formula, symmetry, case, functional, result
SrCoO3(011) slab, Cmcm, slab: large, r²SCAN, E_ads(H) from r2SCAN -2.46 eV; CH3 adsorption energy (r2SCAN) -0.99 eV; r2SCAN adsorption energy of H relative to that of CH3 -1.47 eV
BaPd3Cu2(10-10) slab, P6/mmm, -, r²SCAN, E_ads(H) from r2SCAN -0.59 eV; E_ads(S) from r2SCAN -2.20 eV; difference in adsorption energies (H minus S) at the r²SCAN level 1.61 eV
K4BaNb5O15, C2/m, (100) surface, r²SCAN, E_ads(H) from r2SCAN 0.23 eV
Mo9Se11(10-10) slab, P6_3/m, -, r²SCAN, E_ads(H) from r2SCAN -0.02 eV; E_ads(S) from r2SCAN -0.07 eV; difference in adsorption energies (H minus S) at the r²SCAN level 0.05 eV
Pd2Ag4Zn(001) slab, I4/mmm, slab: large, r²SCAN, E_ads(H) from r2SCAN 0.20 eV; E_ads(S) from r2SCAN -0.973 eV; difference in adsorption energies (H minus S) at the r²SCAN level 1.17 eV
ZrTaSb(001) slab, I4/mmm, -, r²SCAN, E_ads(H) from r2SCAN 0.20 eV; OH adsorption energy (r2SCAN) -1.285 eV; r2SCAN adsorption energy of H relative to that of OH 1.49 eV
Zr2InN MAX phase(10-10) slab, -, -, r²SCAN, E_ads(H) from r2SCAN -0.727 eV
Cu6CoO8, Fm-3m, (111) surface, r²SCAN, E_ads(H) from r2SCAN -1.55 eV; CH3 adsorption energy (r2SCAN) -0.30 eV; r2SCAN adsorption energy of H relative to that of CH3 -1.25 eV
CaCu5-type SrCu5, P6/mmm, (10-10) surface, r²SCAN, E_ads(H) from r2SCAN -0.72 eV; E_ads(S) from r2SCAN -2.70 eV; difference in adsorption energies (H minus S) at the r²SCAN level 1.97 eV
ZrPd5Si, P4/mmm, -, r²SCAN, E_ads(H) from r2SCAN -0.41 eV; E_ads(O) from r2SCAN 0.03 eV; difference in adsorption energies (H minus O) at the r²SCAN level -0.44 eV
Zr6NiAl2(11-20) slab, P-62m, -, r²SCAN, E_ads(H) from r2SCAN -1.36 eV
TlMo3Se3(10-10) slab, P6_3/m, -, r²SCAN, E_ads(H) from r2SCAN 0.73 eV; E_ads(N) from r2SCAN 1.58 eV; difference in adsorption energies (H minus N) at the r²SCAN level -0.85 eV
Mn3FeAl4(104) slab, P4/mmm, -, r²SCAN, E_ads(H) from r2SCAN -0.54 eV; E_ads(N) from r2SCAN -0.52 eV; difference in adsorption energies (H minus N) at the r²SCAN level -0.02 eV
Ca2Ir2O7, Fd-3m, "(110) surface, slab: large", r²SCAN, E_ads(H) from r2SCAN -2.986 eV
antiperovskite Ti3TlN(100) slab, -, -, r²SCAN, E_ads(H) from r2SCAN -0.808 eV
TaAuBe, Pnma, slab: large, r²SCAN, E_ads(H) from r2SCAN -1.22 eV
Mg3NiRh2, Cmmm, -, r²SCAN, E_ads(H) from r2SCAN -1.00 eV; r2SCAN adsorption energy of H relative to that of CO 1.37 eV
FePd6(111) slab, C2/m, -, r²SCAN, E_ads(H) from r2SCAN -0.59 eV; CO adsorption energy (r2SCAN) -1.343 eV; r2SCAN adsorption energy of H relative to that of CO 0.75 eV
triclinic CuWO4(001) slab, -, -, r²SCAN, E_ads(H) from r2SCAN -0.93 eV
MnCu8(301) slab, I4/mmm, -, r²SCAN, E_ads(H) from r2SCAN -0.42 eV; E_ads(O) from r2SCAN -0.10 eV; difference in adsorption energies (H minus O) at the r²SCAN level -0.32 eV
cubic BaNbO3(100) slab, -, -, r²SCAN, E_ads(H) from r2SCAN -0.41 eV
CaNi(0001) slab, R-3m, -, r²SCAN, E_ads(H) from r2SCAN -0.609 eV; CO adsorption energy (r2SCAN) -0.94 eV; r2SCAN adsorption energy of H relative to that of CO 0.33 eV
RbFe2P2(001) slab, I4/mmm, -, r²SCAN, E_ads(H) from r2SCAN 0.38 eV; E_ads(Cl) from r2SCAN -2.52 eV; difference in adsorption energies (H minus Cl) at the r²SCAN level 2.90 eV
Ti2Zn2Al, P4/m, "(121) surface, slab: large", r²SCAN, E_ads(H) from r2SCAN -1.07 eV; OH adsorption energy (r2SCAN) -2.37 eV; r2SCAN adsorption energy of H relative to that of OH 1.30 eV